DFT results

* non-crystalline InGaZnO₄, In atom (neighbours O at 2.07, 2.12, 2.12 and 2.27 Å; H at 1.80 Å; nearest metal Zn at 2.99 Å; 1.8 Å from the defect) at an O vacancy holding one H (charge 0; as H on metal; the missing O was bonded to 3 In; nearest metals In at 2.0 Å, In at 2.2 Å, In at 2.3 Å, Zn at 3.1 Å and In at 3.1 Å): LAK on r2SCAN geometries (remark: a learned potential made the glass; the structure isn't a minimum in HSE06; it may ionize in a larger cell; this form is never the stable one in HSE06) Ns↑ − Ns↓ in the atom's PAW sphere -0.005 electrons, l = 1 projected spin population in the atom's PAW augmentation sphere -0.003 electrons, d component of the site-projected spin magnetisation (PAW sphere) 0.007 electrons